Sr8Mg3FeMo4O24 (C2/m, monoclinic) / r2SCAN+U shifted to the HSE06 gap / theoretical absorption onset relative to the band gap 0.18 eV / photon energy at which the direct absorption coefficient reaches 10 μm⁻¹ 1.36 eV / direct contribution to the absorption coefficient at 589 nm 0.19 per μm / ideal solar conversion efficiency of a 0.5 micron thick PV cell without phonon-assisted absorption 18.8 %
MnPtTiO6 (P-31c, trigonal) / r2SCAN+U shifted to the HSE06 gap / theoretical absorption onset relative to the band gap 0.25 eV / photon energy at which the direct absorption coefficient reaches 10 μm⁻¹ 2.40 eV / direct contribution to the absorption coefficient at 589 nm 0.00 per μm / ideal solar conversion efficiency of a 0.5 micron thick PV cell without phonon-assisted absorption 14.0 %